Simulation summary

| Compound | Space group | Case | Theory | Remark | Result |
|---|---|---|---|---|---|
| Au2CsF4I2Rb | Cm, monoclinic | - | DFT-PBEsol | doubtful | mean electronic relative permittivity 3.452; long-wavelength refractive index (mean over directions) 1.858 |
| In2GaAl3P6 | P31m | - | DFT-PBEsol | - | mean electronic relative permittivity 9.428; long-wavelength refractive index (mean over directions) 3.071 |
| LaN3W | P2_1/m, monoclinic | cell parameters taken from YWN3 | DFT-PBEsol | doubtful | mean electronic relative permittivity 7.939; long-wavelength refractive index (mean over directions) 2.818 |
| RbNaTeCl6 | P312 | -1.2% uniaxial strain along [1-100] | r2SCAN+D3(BJ) | - | mean electronic relative permittivity 2.846; long-wavelength refractive index (mean over directions) 1.687 |
| CdH5Rb3 | I4/mcm, tetragonal | biaxially strained by +2.4% in the (001) plane, cell otherwise fixed | r2SCAN+D4 | - | mean electronic relative permittivity 2.847; long-wavelength refractive index (mean over directions) 1.687; birefringence (extraordinary less ordinary index) 0.022 |
| AlLuO6Y2 | R-3, rhombohedral | - | DFT-PBEsol | - | mean electronic relative permittivity 4.326; long-wavelength refractive index (mean over directions) 2.080; birefringence (extraordinary less ordinary index) -0.148 |
| Cd2Zn3Te5 | I-4m2 | - | SOGGA | doubtful | mean electronic relative permittivity 9.380; long-wavelength refractive index (mean over directions) 3.063 |
| BeSe3Te2Zn4 | Imm2, orthorhombic | uniaxial strain ε = -0.5% along [010] | DFT-PBEsol | doubtful | mean electronic relative permittivity 7.867; long-wavelength refractive index (mean over directions) 2.805 |
| SrMgO2 | I41/amd | - | r2SCAN+D3(BJ) | - | mean electronic relative permittivity 3.454; long-wavelength refractive index (mean over directions) 1.858; birefringence (extraordinary less ordinary index) -0.054 |
| AuClCsK | R3m, rhombohedral | - | DFT (r2SCAN) | - | mean electronic relative permittivity 3.036; long-wavelength refractive index (mean over directions) 1.742; birefringence (extraordinary less ordinary index) -0.055 |
| Al5Ga2InN8 | Pm, monoclinic | - | DFT-PBEsol | - | mean electronic relative permittivity 5.218; long-wavelength refractive index (mean over directions) 2.284 |
| Mg2Zn2S3Se | P3m1 | -1% uniaxial strain along [11-20] | SOGGA | - | mean electronic relative permittivity 5.333; long-wavelength refractive index (mean over directions) 2.309 |